Calculated properties

Q: What does LDA give for a beta-yttrium pyrosilicate(110) slab [C2/m, no. 12] (t_film = 16.1 Å) (remark: doubtful: it includes the strain energy of another functional's geometry)?
A: The surface energy σ is 1.24 J/m2.

Task: estimate the r2SCAN result for the (010) surface of NiCuAl [Cm] (5.5 Å film) (remark: doubtful: it includes the strain energy of another functional's geometry).
Answer: surface energy σ 1.80 J/m2